First-principles data

bare Si(111), with adatoms and rest atoms (2×2), recoil ejection of Si from the surface, single trajectory, 6.834 eV recoil of the topmost Si atom along the outward surface normal, 4 Si–Si bonds to the substrate, cell area 1.54 nm², T = 0 K | r2SCAN molecular dynamics | upward displacement of the Si atom at 8.04 fs 0.54 angstrom | upward displacement of the Si atom at 17.19 fs 1.07 angstrom | upward displacement of the Si atom at 26.39 fs 1.51 angstrom | upward displacement of the Si atom at 40.66 fs 2.04 angstrom | upward displacement of the Si atom at 59.53 fs 2.56 angstrom | upward displacement of the Si atom at 82.85 fs 3.07 angstrom